Calculated properties

Task: estimate the rev-vdW-DF2 result for the surface reaction IrF₆(ads) + B(ads) → IrF₅(ads) + BF(ads) on Ir(211) bearing 3.7 preadsorbed B per nm² (slab area 1.09 × 10⁻¹⁴ cm² per cell) (remark: this method missed its lab check on clean surfaces' barriers; the barrier may be too high, as the path starts above the reactants' lowest state).
Answer: activation barrier with respect to the separately adsorbed reactants 0.66 eV

Task: estimate the optB88-vdW//rev-vdW-DF2 result for the reaction SiH4* → SiH3* + H* on Si-terminated NiSi2(111) precovered with 15.6 Ni per nm² (1.15 nm² cell) (remark: not checked against measurements).
Answer: reaction energy with each species adsorbed separately -0.13 eV

Q: What does LAK on r2SCAN geometries give for a Zn atom (bonded to 4 O; 3.82 Å from the defect) at an O vacancy holding one H (charge +1; as H on metal; the missing O was bonded to 2 Ga and 2 Zn; nearest metals Zn at 1.9 Å, Ga at 1.9 Å, Zn at 2.4 Å, Ga at 2.4 Å and Zn at 3.4 Å) in amorphous Ga-Zn-O with Ga:Zn = 2:1 (remark: such values missed their lab check; a learned potential made the glass)?
A: The C_Q(⁶⁷Zn) is 26.1 MHz.

Task: estimate the r2SCAN+rVV10 result for GaN(0001), with NH2 on three in four of the top Ga atoms and NH3 on the rest, after adsorbing 5.7 HCl per nm² (1.05 nm² cell) (remark: a rebuilt layer, which a real surface needn't reach; the polar slab has an unscreened field).
Answer: average Bader charge on added H atoms coordinated to 1 N 0.39 e and mean H-N bond distance for added H coordinated to 1 N 1.022 Å

Q: What does r2SCAN on HSE06 geometries give for vanadium (V, which isn't a vacancy) on Si's site in 4H-SiC (space group P63mc) (4H polytype, charge 0, spin 1/2, on the quasi-cubic site of Si, about Cs symmetry, nucleus: Si with 4 C at 1.87 to 1.89 Å, 3.09 Å from the atom with the most spin, mean of 2 alike, the lower in isotropic coupling's size of 2 such) (remark: the isotropic part lacks core polarization)?
A: The Fermi-contact hyperfine coupling a for silicon-29 is -1.67 MHz and the axial spin-dipolar term b of the ²⁹Si A-tensor (A∥ = a_iso + 2b) is -0.40 MHz.

Task: estimate the DFT (r2SCAN) result for an N vacancy with added OH near the interface of Si3N4 on Si(001) (0.1 Å into the Si from interface 1) (remark: one site in one model; a metastable level in HSE06; the passivant doesn't stay bonded at the defect; the same calculation in HSE06 missed its lab check).
Answer: (+2/+1) charge transition level above the Si VBM 0.04 eV

Task: estimate the BEEF-vdW on rescaled rev-vdW-DF2 geometries result for subsurface interstitial B under the Si/Ti-terminated TiSi(210) surface (axes b < c < a, 1.0 B atoms/nm², most stable site up to 2.15 Å deep) (remark: the same calculation in rev-vdW-DF2 missed its lab check on pure metals; run without spin, though it may be magnetic; a host atom moved far off its site).
Answer: energy of absorption per B atom from BH₃ gas with release of 3/2 H₂ gas (negative if exothermic) -0.88 eV and ΔE relative to on-surface B -1.58 eV

Task: estimate the HISS result for a Ti atom occupying an In lattice site (Ti_In) in zinc-blende indium phosphide (space group F-43m) (total magnetization (μB): 0 for q = +1, 1 for q = 0) (remark: such values missed their lab check).
Answer: vertical luminescence energy for conduction-band electron capture, initial defect charge +1 1.11 eV, E_abs for electron photoemission to the conduction band from q = 0 (vertical) 1.61 eV, E_em^vert (h⁺ capture, initial q = 0) 0.12 eV and vertical optical transition energy for hole ionization at q = +1 0.62 eV

Task: estimate the HISS result for the H-F pair (Hᵢ–F_O) in ordered Hf₀.₅Zr₀.₅O₂ (space group Pc) (O position, neighbour shell 1 Hf + 2 Zr averaging 2.11 Å, spin moment 1 μB at q = +1, 0 μB at q = 0, metastable at q = 0) (remark: one charge is never the lowest (negative U); from an extrapolated curve; such values missed their lab check).
Answer: reorganisation energy λ for q = 0, starting at the q = +1 equilibrium geometry 1.39 eV and Huang–Rhys factor in charge state 0, starting from the geometry of charge state +1 44

Task: estimate the hybrid DFT (HSE06) result for the Li-Be pair (Li_Al–Be_Al) in 2H-aluminum nitride (charge -1, spin 1, about C1 symmetry, nucleus: N with 3 Al at 1.89 to 1.90 Å and 1 Li at 2.30 Å, 3.44 Å from the atom with the most spin).
Answer: ¹⁴N A-tensor eigenvalue of smallest magnitude -6.29 MHz, ¹⁴N principal hyperfine coupling constant (middle by magnitude) -6.65 MHz, largest-magnitude principal value of the ¹⁴N hyperfine tensor 44.6 MHz and core spin-polarisation contribution to the ¹⁴N Fermi contact term -16.9 MHz

Task: estimate the HSE06 on r2SCAN geometries result for BAs (space group F-43m) doped with 5.7×10²⁰ cm⁻³ Mg occupying 1.56% of the B sublattice (non-SOC calculation, ordered array of neutral impurities, host at its undoped r2SCAN lattice constants) (remark: this method missed its lab check).
Answer: computed host band gap change from the same number of free holes alone (jellium countercharge, no dopant atoms) -0.012 eV, hole optical effective mass (undoped host, same hole concentration, jellium background) 0.331 m₀ and bare plasma energy of the undoped host with the same number of holes in jellium 1.54 eV

Q: What does HISS give for regular Si–N bond, near-interface, Si₃N₄ on Al₀.₂₅Ga₀.₇₅N polar faces (1.1 Å into the amorphous Si3N4 from interface 2, the N face, (000-1), of Al0.25Ga0.75N against Si3N4, total charge 0, reaction: Si-N + H2 → Si-H + H-N) (remark: one path at one site in one model; the bonds that change differ from those named; not checked against measurements)?
A: The IS energy referenced to the separated reactants, neutral site and gas-phase H₂ is 0.15 eV, the saddle-point energy relative to the neutral site and H₂ at infinite separation is 2.48 eV and the FS energy referenced to the separated reactants, neutral site and gas-phase H₂ is 0.04 eV.

Task: estimate the RPBE on rescaled r2SCAN geometries result for a free-standing (100) slab, 0.45 nm thick, of tantalum carbide (space group Fm-3m) (conduction along [011] at 300 K, 2 atomic planes thick) (remark: not checked against measurements).
Answer: ballistic electrical conductance per unit transverse length 6.14 G₀/nm, area-normalized ballistic conductance 1.06 ×10¹⁵ S/m², ballistic conductance per unit area relative to bulk 1.00 and electrical conductivity normalized to the bulk value for the same constant relaxation time 0.809

Task: estimate the PBEsol (partly with r2SCAN force constants) + T-matrix result for a C atom occupying an O lattice site (C_O) in magnesium oxide (space group Fm-3m) (in the q = -2 charge state) (remark: not checked against measurements; the defect's scattering is probably a little low; a charged defect's resonance can depend on the cell's size).
Answer: lowest phonon scattering resonance frequency (sharp or broad) from phase-shift analysis 7.0 THz

Task: estimate the transition-state theory with Eckart tunneling on CCSD(T)//ωB97X-D3(BJ) result for the insertion SiH₃N(CH₃)₂(g) + SiHCl(g) → CH₃N(CH₃)SiH₂SiH₂Cl(g) (remark: the same calculation in ωB97M-V missed its lab check on rates; overstated, as the saddle lies below the reactants; may be far slower at low pressure).
Answer: decadic logarithm of the reaction rate constant in cm³ per molecule per second at 100 °C in the high-pressure limit -12.2, decadic logarithm of the reaction rate constant in cm³ per molecule per second at 200 °C in the high-pressure limit -12.8, decadic logarithm of the reaction rate constant in cm³ per molecule per second at 300 °C in the high-pressure limit -13.1 and decadic logarithm of the reaction rate constant in cm³ per molecule per second at 400 °C in the high-pressure limit -13.4

Task: estimate the r2SCAN+rVV10 result for the band of the Zn-O stretch of O bonded to Hf and three Zn (mixed with the motion of the slab's own bonds; one mode per cell) at the reacting site after the step HfCl4 → HfCl3* + Cl* on bare wurtzite ZnO(10-10) (computational cell 1.3 nm² in area) (remark: the product may have lower forms; less sure, as it couples to atoms that were held).
Answer: band composition (share of the assigned motion) 38 %

Task: estimate the HISS + transition-state theory with r2SCAN prefactors result for hydrogen interstitial (H_i) in amorphous In-Ga oxide with In:Ga = 1:2 (180-atom model no. 6) (remark: a learned potential made the glass; the activation energy is too high, to judge by measurements).
Answer: log₁₀(D / cm² s⁻¹) at 100 °C for E_F = E_CBM, including trapping at q = -1 -17.3, log₁₀(D / cm² s⁻¹) at 200 °C for E_F = E_CBM, including trapping at q = -1 -14.1 and log₁₀(D / cm² s⁻¹) at 300 °C for E_F = E_CBM, including trapping at q = -1 -12.0

Task: estimate the hybrid DFT (HSE06) result for a Sc atom occupying a Zn lattice site (Sc_Zn) in ordered Mg₀.₅Zn₀.₅Se (space group P-4m2) (chemically ordered alloy) (remark: a further charge may be stable; this method missed its lab check).
Answer: q_max (stable charge states) 1 e and lowest charge state that is stable 0.00 e

Task: estimate the RPBE//rev-vdW-DF2 result for CH₄_ad on the CoAl(110) facet terminated by both Al and Co and already bearing Al(CH₃) at a surface density of 6.6 nm⁻² (slab area 0.91 × 10⁻¹⁴ cm² per cell) (remark: the same calculation in rev-vdW-DF2 missed its lab check on clean surfaces).
Answer: adsorption energy (negative values indicate binding) 0.04 eV and ΔE_ads relative to the clean surface (positive = weaker adsorption) -0.01 eV

Task: estimate the B3LYP-D4/C-PCM with no outer waters result for [Ge(C₂O₄)₂(OH)₂]²⁻(aq) (octahedral, singlet, ligand bound by 4 carboxyl O; ligand, in any protonation state: oxalate).
Answer: O–H bond length for the most positively charged H 0.969 Å, ZPE correction 213.0 kJ mol⁻¹ and number of atoms directly bonded to the germanium atom 6

Q: What does rev-vdW-DF2 on r2SCAN+rVV10 geometries give for the reaction Si-O + H2S → Si-SH + H-O of one molecule with one Si-O bond in a-SiOCN containing 11 at.% H (Si₄₀O₄₀N₁₈C₁₀H₁₄ cell) (scission of a representative 1.62 Å bond, with 3 O and 1 N around the attacked silicon and 2 Si subtending 120° at the leaving oxygen) (remark: barely checked against measurements; the glass is a bond-switching model; probably about 0.2 eV too low, to judge by coupled cluster on molecules; the attacked bond doesn't fully break)?
A: The saddle-point energy (isolated molecule + pristine glass taken as zero) is 2.61 eV and the ΔE‡ relative to the molecule's lowest minimum beside the bond is 3.00 eV.

Task: estimate the r2SCAN+rVV10 result for one Ar atom in amorphous Sc2O3 (at one cell's bottleneck, in a ring of 4 Sc and 4 O atoms, centred 1.15 Å from the nearest atom of the undisturbed glass, closest contact Ar to O 2.44 Å, at the transition state) (remark: a learned potential made the glass; bonds of the glass change; a lower path may be missing).
Answer: highest harmonic frequency from the guest-only partial Hessian 310 1/cm and 2nd highest harmonic eigenfrequency of the guest with the glass immobilised 230 1/cm

Task: estimate the optB86b-vdW result for a bilayer of PtSSe (Se-Pt-S from the bottom) on HfS2 in AbC BaC stacking (sites lettered from the bottom, anions in capitals, strained to a common lattice) (remark: not checked against measurements).
Answer: potential step (top vacuum minus bottom vacuum) -818.9 mV, interlayer C-mode frequency (rigid-layer approximation) 11.3 1/cm and interlayer breathing mode frequency in the rigid-layer approximation 27.0 1/cm

Task: estimate the r2SCAN+rVV10 result for EtSH adsorbed on Ge(111), with one Cl on each top Ge atom (molecularly adsorbed at 0.80 per nm²).
Answer: total Bader charge summed over the adsorbate atoms, net of nuclear charge 0.02 e and adsorption-induced vacuum level shift 0.11 eV

Task: estimate the r2SCAN on r2SCAN+rVV10 geometries result for a surface Ta atom (bonded to 5 N, and to C of the adsorbate; 0.5 Å below the adsorbate-free surface's top heavy atom; one of 2 alike) beside intact adsorbed pyrrole on bare, distorted (100) surface of cubic TaN (surface concentration Γ = 0.65 nm⁻²) (remark: the thin slab distorts; the surface is metastable, as it has a lower form).
Answer: ground-state QTAIM charge of Ta 1.92 e, Bader charge of Ta with the core hole (hole charge included) 1.41 e and range of initial-state Ta 4f7/2 core-level shifts among like atoms (max − min) 0.18 eV

Q: What does hybrid DFT (HSE06) give for C on O's site near the interface of amorphous HfO2 on amorphous In3GaZn2O8 (2.5 Å into the amorphous In3GaZn2O8 from interface 1) (remark: one site in one model; a metastable level; the glass itself may hold the carrier; includes a wider rearrangement of the stack; its depth differs with its charge; this method missed its lab check)?
A: The trap energy E_T − E_V for the +3/+2 transition, with respect to the a-In₃GaZn₂O₈ valence band is 1.90 eV.

Q: What does r2SCAN-D4//ωB97X-D3(BJ) give for the reactant complex of the gas-phase protolysis Pt(MeCp)(CH3)2Cl + HCl → Pt(MeCp)(CH3)Cl2 + CH4 (S = 0) (remark: not checked against measurements)?
A: The ΔH(298 K) relative to separated reactants is -35.5 kJ mol⁻¹.

Task: estimate the DFT (r2SCAN) result for iridium monosilicide (space group Pnma) (MnP-type, b < a < c, (100)[010] shear, all other stress components relaxed).
Answer: bond distance r_Ir–Si (bond with the largest elongation, shear strain 0%) 2.554 Å, bond distance r_Ir–Si (bond with the largest elongation, shear strain 1.4%) 2.576 Å, bond distance r_Ir–Si (bond with the largest elongation, shear strain 3.5%) 2.616 Å, bond distance r_Ir–Si (bond with the largest elongation, shear strain 7%) 2.699 Å, bond distance r_Ir–Si (bond with the largest elongation, shear strain 10.5%) 2.804 Å and bond distance r_Ir–Si (bond with the largest elongation, shear strain 12.2%) 2.863 Å

Task: estimate the r2SCAN+rVV10 result for the band of the O-H stretch of hydrogen-bonded OH bonded to Si (the higher in wavenumber of 2 such; one mode per cell) at the reacting site after the step O-SiMe3* + ZrCp(NMe2)3 → O-Zr(C5H5)(NMe2)2* + SiMe3(NMe2) (earlier: SiMe3(NMe2) binds at O-H and loses NMe2 as HNMe2) on α-cristobalite SiO₂(101) with a single-silanol density of 4.9 nm⁻² (computational cell 1.6 nm² in area) (remark: not checked against measurements; the product may have lower forms).
Answer: integrated IR absorption intensity per cell, polarised along the surface normal 17 km/mol

Task: estimate the hybrid DFT (HSE06) result for a Zn atom (bonded to 3 O at 1.90 to 1.92 Å; 2.7 Å from the defect's centre; 1.7 Å into the amorphous InGaZnO4 from the interface) at an O vacancy with added S (charge +6; 2.3 Å into the amorphous InGaZnO4 from the interface) in a stack of amorphous Al2O3 on amorphous InGaZnO4 (remark: one small model of the interface; includes a wider rearrangement of the stack; an unsure alignment; atoms move off their sites; the passivant doesn't stay bonded at the defect).
Answer: ground-state Zn partial charge from intrinsic atomic orbitals 1.51 e

Q: What does r2SCAN+rVV10 give for the reaction Zn (adatom) + Al (top layer) → Zn (top layer) + Al (adatom) (incorporation of an adatom) on clean AlAs(110) (1.36 nm² cell)?
A: The change in the cell's outward dipole (with Zn in the top layer, and the Al atom that it displaced as an adatom nearby, from the slab with Zn as an adatom) is 0.00 e Å.

Task: estimate the rev-vdW-DF2 result for RhCl3 adsorbed on Rh(111) precovered with 7.9 NH per nm² (1.01 nm² cell).
Answer: minimum Rh(ads)-Rh(surf) bond distance 2.65 Å, shortest interfacial Cl–Rh bond, adsorbate Cl to surface Rh 2.48 Å and longest rhodium-chlorine bond length in the adsorbate 2.38 Å